cubic ZnSe [F$\bar{4}$3m], (111) coherent twin boundary, twinned by rotation, polarity preserved | PBEsol on r²SCAN geometries | −eΔφ across the fault, going toward the cation face (φ = electrostatic potential) 0.004 eV
cubic ZnS [F$\bar{4}$3m], (111) coherent twin boundary, twinned by rotation, not reflection, both in-plane axes shortened by 2% | LDA on r²SCAN geometries | −eΔφ across the fault, going toward the cation face (φ = electrostatic potential) -0.007 eV
cubic CdTe [F$\bar{4}$3m], intrinsic-type stacking fault on the (111) plane, 2% biaxial compressive strain in the plane | PBEsol on r²SCAN geometries | −eΔφ across the fault, going toward the cation face (φ = electrostatic potential) -0.002 eV
cubic BAs [F$\bar{4}$3m], (111) coherent twin boundary, rotation twin, +2% biaxial in-plane strain (tension positive) | PBEsol on r²SCAN geometries | −eΔφ across the fault, going toward the cation face (φ = electrostatic potential) -0.036 eV
cubic ZnTe [F$\bar{4}$3m], intrinsic-type stacking fault on the (111) plane | LDA on r²SCAN geometries | −eΔφ across the fault, going toward the cation face (φ = electrostatic potential) -0.029 eV
SiC [F-43m], coherent twin boundary on (111), a rotation twin, under 3% tensile strain along the plane's normal, counting the work against that constant stress | HSE06 on r²SCAN geometries | −eΔφ across the fault, going toward the cation face (φ = electrostatic potential) 0.094 eV
AlN [F-43m], inclusion of four hexagonally stacked layers on (111), both faces together | HSE06 on r²SCAN geometries | −eΔφ across the fault, going toward the cation face (φ = electrostatic potential) 1.00 eV
hexagonal GaN [P6$_3$mc], I$_1$ stacking fault on (0001), ε$_{zz}$ = −3% (z ∥ plane normal), enthalpy at the corresponding fixed σ$_{zz}$ | PBEsol on r²SCAN geometries | −eΔφ across the fault, going toward the cation face (φ = electrostatic potential) -0.125 eV